First-principles data

| Compound | Space group | Case | Method | Remark | Result |
|---|---|---|---|---|---|
| aqueous-phase reaction between Si(NH2)(NHSiH3)3 and H3PO4 giving Si(NHSiH3)3(OP(O)(OH)2) and NH3 | - | undissociated molecules at 1 mol/L in pure water, no explicit solvent | PBE0-D3(BJ)/SMD//B3LYP-D4 | checked against only a few measurements | reaction Gibbs energy ΔrG at 25 °C -39.7 kJ mol⁻¹ |
| electron-induced ion-pair dissociation of gaseous ScCl3(C2H4) into C2H4⁺ and ScCl3⁻ | - | - | CCSD(T)//ωB97X-D3(BJ) | not checked against measurements | 0 K thermochemical limit for the reaction 9.60 eV |
| O interstitial in amorphous In-Ga-O (In:Ga = 2:1) | - | at a site where it rests at charge 0 as a peroxide ion, with O bonded to In at 2.15 Å, In at 2.15 Å, and O bonded to Ga at 1.93 Å, In at 2.30 Å | HSE06 (relaxed in HSE06) | a learned potential made the glass; not checked against measurements, and a related check on crystals missed; the RPA puts such levels lower in energy; one site in one model | transition level ε(0/2−) measured down from the CBM 0.54 eV |
| gas-phase DEA reaction CHCl2I + e⁻ → CHCl2 + I⁻ | - | - | CCSD(T)//ωB97X-D3(BJ) | not checked against measurements | 0 K thermochemical limit for the reaction -1.08 eV |
| alpha-quartz SiO2 | - | nitrogen substitutional on oxygen neighboring a phosphorus substitutional on silicon, charge +1, spin 1/2, about C1 symmetry, nucleus: P with 3 O at 1.53 Å and 1 N at 1.62 Å, part of the defect, 1.62 Å from the atom with the most spin | HSE | - | N↑ − N↓ in the atom's Voronoi cell 0.009 electrons; s-projected spin magnetization within the atom's PAW sphere -0.005 electrons; PAW-sphere p spin population of the atom -0.011 electrons; atomic d spin population ρd (PAW sphere) 0.012 electrons |
| the reaction IrCl3* + B* → IrCl2* + BCl* on Ir(111) | - | - | harmonic transition-state theory on optB88-vdW//rev-vdW-DF2 | the same calculation in rev-vdW-DF2 missed its lab check on barriers | common logarithm of the rate constant of the forward reaction in s⁻¹ per site, at 200 °C and unit coverages 6.8; common logarithm of the rate constant of the forward reaction in s⁻¹ per site, at 300 °C and unit coverages 7.8; common logarithm of the rate constant of the forward reaction in s⁻¹ per site, at 400 °C and unit coverages 8.6 |
| (Zn, Mo)-codoped w-AlN with Zn on 25% and Mo on 8.33% of cation sites | - | stress-free, one quasi-random Al32Zn12Mo4N48 cell, single domain | HSE | not checked against measurements | stiffness coefficient C11 306 GPa; stiffness coefficient C12 119 GPa; stiffness coefficient C13 101 GPa; stiffness coefficient C33 302 GPa; stiffness coefficient C44 88 GPa |
| Mo(110), with half a layer of O in threefold hollows (2×1) | - | etch step *Mo + *OH + HF(g) → *Mo-F + H2O(g) (HF turning OH into H2O; once the site has reacted with 1 HF), 1.12 nm² cell | RPBE//r2SCAN+rVV10 | not checked against measurements; a better way to the gas may need less; a lower path may exist | overall activation energy with desorption included, taken as the largest climb from any state to a later one 0.53 eV |
| amorphous InGaZnO4 quenched at 270 K/ps | - | Zn atom (with a share of the trapped electrons; neighbours O at 1.90, 1.97 and 2.48 Å; nearest metal Zn at 2.68 Å; 1.4 Å from the defect) at an O vacancy (charge 0; the missing O was bonded to 1 In and 2 Zn; nearest metals Zn at 1.4 Å, In at 1.7 Å, Zn at 1.8 Å, In at 3.2 Å and Zn at 3.5 Å) | r²SCAN | not checked against measurements; a learned potential made the glass; the structure isn't a minimum in HSE06; with the core hole its sign may differ | initial-state contribution to the Zn 1s binding energy shift from the average over Zn atoms in the defect-free film 1.26 eV; initial-state zinc 1s core-electron binding energy minus that of the same atom without the defect 1.29 eV |
| Si-N cleavage reaction in the SiN_x wet etch by aqueous HCl (model cluster Si(NH2)3-NHSiH3) | - | 3 further explicit waters, etchant at 1 mol/L, its parts already together, associative path | ωB97M-V/C-PCM//B3LYP-D4 | this method missed its lab check; probably overstates the barrier, as another protonated group would leave first; ωB97M-V's Si-N barriers are far below those from measured etch rates | ΔG‡ at 25 °C (maximum rise in G from the reactants or any prior on- or off-path minimum) 148.8 kJ mol⁻¹; log₁₀(k_TST/s⁻¹) per bond (25 °C, [preassociated etchant] = 1 M) -13.3 |
| antipolar orthorhombic (Pbca) ZrO2 with Y on 3.12% of the cation sites and Nb on 3.12% of the cation sites | - | stress-free, one quasi-random Zr30YNbO64 cell | r2SCAN+rVV10 | - | mean Bader charge on Y atoms 2.25 e; mean Bader charge on Zr atoms 2.69 e; mean Bader charge on Nb atoms 2.88 e; mean Bader charge on O atoms -1.34 e |
| amorphous mixed oxide of indium, gallium and zinc in the atomic proportions 3:1:2 | - | Ga atom (bonded to 4 O; 3.00 Å from the defect) at interstitial H (charge +1; as a hydroxyl; nearest metals In at 2.6 Å, In at 2.7 Å, In at 2.7 Å, Zn at 2.9 Å and Ga at 3.0 Å) | HSE06 on r2SCAN geometries | such values missed their lab check; a learned potential made the glass; the structure isn't a minimum in HSE06 | ⁷¹Ga quadrupolar coupling constant C_Q -12.9 MHz |
| F substituting for O in a TiN(001)/monoclinic HfO2(010)/TiN(001) stack | - | 4.4 Å from the electrode's outer plane at interface 1, in the monoclinic HfO2, at a site bonded to 3 Hf, 9.4×10¹³ per cm² | LAK | one site in one model; includes another atom's leaving its site; includes a wider rearrangement of the stack; not checked against measurements | E_f(EF,electrode) relative to molecular F2 and molecular O2 -2.16 eV |
| gas-phase dissociative electron attachment e⁻ + Fe(CO)4(CNMe) → Fe(CO)4 + CNMe⁻ (as loosely held pieces) | - | CNMe: methyl isocyanide | r2SCAN-D4//ωB97X-D3(BJ) | not checked against measurements; the double hybrid and the other functionals disagree; a ground state's spin is unsure | 0 K thermochemical limit for the reaction 2.16 eV |
| the gas-phase reaction Zr(OtBu)4 → Zr(OH)(OtBu)3 + Me2C=CH2 | - | - | r2SCAN-D4//PBE0-D3(BJ) | not checked against measurements | molar enthalpy of reaction, Δ_rH_m, at 298 K 76.2 kJ mol⁻¹ |
| Si | - | interstitial tantalum atom, net spin 3 μB at charge +2 and 2 μB at charge +1 | HSE06 + one-dimensional multiphonon theory | the spin is unsure; other routes probably dominate; such values missed their lab check badly, and real capture can be far faster | direct multiphonon hole capture cross-section at 300 K, charge state +1 2.4e-18 cm²; direct multiphonon hole capture cross-section at 150 K, charge state +1 4.1e-19 cm²; direct multiphonon hole capture cross-section at 450 K, charge state +1 6.5e-18 cm²; nonradiative hole capture coefficient at 300 K, direct multiphonon emission, for a centre initially in charge state +1 3.8e-11 cm³/s; Ea of the hole-capture cross-section σp(T) around 300 K (initial charge state q = +1) 0.07 eV |
| reaction AlCpI2* → AlI2* + (Cp)* on Al-terminated γ-TiAl(110) | - | - | optB88-vdW//rev-vdW-DF2 | this method puts whole depositions too far uphill | reaction energy relative to isolated adsorbed species, without coadsorbate interactions -0.26 eV |
| bond scission in SiH2I2* giving SiH2I* + I* on Si-terminated tetragonal MoSi2(112) after adsorption of an additional 16.9 Si atoms nm⁻² | - | 1.24 nm² cell | rev-vdW-DF2 | not checked against measurements; the surface itself rearranges; the layer rearranges into a lower form than its reference; the layer has a lower arrangement that the search missed | reaction energy relative to isolated adsorbed species, without coadsorbate interactions -1.45 eV |
| second transition state in the aqueous oxidation of the Si-Si bond of SiH2(OH)-SiH2F (a cluster model of silicon) by HO2⁻ | - | 3 further explicit waters, etchant at 1 mol/L, multistep oxidation; at this point: Si-O forms, Si-Si breaks, O-O breaks and 3 H transfers | B3LYP-D4/C-PCM | - | Si–Si distance to the leaving group 2.439 angstrom; imaginary frequency (absolute value) 297 cm^-1; length of the partially formed Si-O bond 2.659 angstrom; attack angle relative to the bond to the leaving group 39 degrees |
| amorphous Al2O3 with 7.2×10¹⁴ OH/cm² | - | reaction OH* + BuNH2 → C4H10N* + H2O (BuNH2 = butylamine), 1.11 nm² cell | ωB97M-V//r2SCAN+rVV10 | not checked against measurements; one patch of a glass that a learned potential made; the slab has a lower form | energy change of reaction from isolated reactants to adsorbed products -0.30 eV; ΔE_rxn (separated reactants → separated products) 0.41 eV; annealed-surface reaction energy, separated reactants to separated products 0.23 eV; byproduct desorption energy, E_des 0.71 eV |
| the reaction CpH* → (Cp)* + H* on Ru(0001) | - | - | r2SCAN+rVV10//rev-vdW-DF2 | the same calculation in rev-vdW-DF2 missed its lab check | activation barrier relative to the adsorbed reactant 0.29 eV; transition-state energy relative to the gas-phase reactant -2.44 eV |
| clean cubic TaN(100) in a distorted geometry | - | Cl atom (bonded to Ta of the surface) of reacted SiHCl3 (split into Cl2HSi (on Ta) and Cl (on Ta)), coverage 0.65 per nm² | r2SCAN on r2SCAN+rVV10 geometries | the thin slab distorts; the surface is metastable, as it has a lower form; other products may be lower | Bader charge on Cl in the ground state -0.67 e; Bader charge on Cl in the core-hole state, including the charge of the hole -0.01 e; Bader electrons gained by the adsorbate upon core-hole creation (overestimates the charge transfer) 0.42 |
| TiSi2 | Cmcm, No. 63 | exchange of a host Ti atom with a neighboring Ti vacancy, 3.57 Å jump with fractional vector 0, 0, 1 | r²SCAN | not checked against measurements | migration barrier 5.74 eV |
| free-standing (001)-oriented anatase TiO2 film (I41/amd, 6 cation layers thick) | - | 2×2 cell, with 3 HCl taken up on each face per 57 Å² cell | PBEsol on r2SCAN+rVV10 geometries | not checked against measurements | E_surf (mean of both faces, relative to the crystal and free HCl at 0 K) 0.01 J m⁻²; energy of adsorption on the initially bare film, per HCl (negative when energetically favoured) -1.295 eV |
| Ti(NMe2)4 adsorbed on hydroxylated hexagonal La2O3(0001), with 10.0 OH per nm² | - | coverage 0.83 per nm², intact | r2SCAN+rVV10 | one of several forms of this termination; the surface is metastable, as it has a lower form | closest bonding distance of adsorbate Ti to surface O 2.19 angstrom; minimum H-bond length, surface O-H···N (H···acceptor distance) 1.83 angstrom; largest adsorption-induced change in Ti-N bond length 0.081 angstrom |
| bare GaAs(001)-c(4×4) (β structure) | - | neutral Ge atom on Ga's site, 1.28 nm² cell | r2SCAN+rVV10 | this method missed its lab check | segregation energy from the ninth atomic layer to the third atomic layer (negative if favourable) -0.68 eV; segregation energy from the ninth atomic layer to the fifth atomic layer (negative if favourable) -0.23 eV; segregation energy from the ninth atomic layer to the seventh atomic layer (negative if favourable) -0.07 eV |
| gas-phase dissociation SiF(NMe2)3 → Si(NMe2)3 + F | - | - | B2GP-PLYP-D3(BJ)//ωB97X-D3(BJ) | not checked against measurements | bond cleavage energy at 0 K 6.96 eV |
| vacuum-separated ZrO2 (001) slab containing 2 cation planes and constructed from the tetragonal structure (space group P42/nmc) | - | indexed on a 3.6 × 3.6 × 5.2 Å cell, in-plane lattice relaxed, with areas as cut, bare | HSE06 on r2SCAN+rVV10 geometries | not checked against measurements | E_surf (mean of both faces) 0.59 J m⁻²; energy with respect to the bulk monoclinic (P21/c) phase 573.1 meV per cation; E(parent bulk) − E(monoclinic P21/c bulk) 95.3 meV per cation; absolute value of the vacuum-level discontinuity across the film 0.00 eV |
| vacuum-separated Hf0.5Zr0.5O2 (001) slab containing 5 cation planes and constructed from the nonpolar orthorhombic structure (space group Pbcn) | - | indexed on a 5.0 × 5.7 × 5.2 Å cell, Hf and Zr in alternate planes, bare | HSE06 on r2SCAN+rVV10 geometries | this method missed its lab check; the k-mesh can miss a band edge | ionisation potential from the bulk valence band maximum averaged over the two faces 8.23 eV |
| amorphous mixed oxide of indium, gallium and zinc in the atomic proportions 1:1:2 | - | Zn atom (bonded to 4 O; 2.97 Å from the defect) at interstitial H (charge -1; as H on metal; nearest metals Ga at 1.6 Å, Zn at 2.1 Å, Zn at 3.0 Å, In at 3.2 Å and Zn at 3.3 Å) | r²SCAN | such values missed their lab check; a learned potential made the glass; usually not the lowest form at this charge; includes a lasting rearrangement of the glass | ⁶⁷Zn NQCC (C_Q) -16.6 MHz; EFG asymmetry parameter η 0.82 |
| a 5-layer stack of MoS2 in AbA CaC AcA CaC AbA stacking | - | sites lettered from the bottom, anions in capitals | HSE06 on r2SCAN+rVV10 geometries | not checked against measurements | CBM energy at the K point referenced to the top-surface vacuum level -4.269 eV; layer-resolved CBM weight (layer 1, numbered bottom to top) 0.00 %; layer-resolved CBM weight (layer 2, numbered bottom to top) 33 %; layer-resolved CBM weight (layer 3, numbered bottom to top) 33 %; layer-resolved CBM weight (layer 4, numbered bottom to top) 33 %; layer-resolved CBM weight (layer 5, numbered bottom to top) 0.00 % |
| isolated neutral Al–W atom pair | - | lowest electronic state found, spin-unrestricted | scalar-relativistic LDA | unlike r2SCAN's | net number of unpaired electrons at 1.1 Å 1 |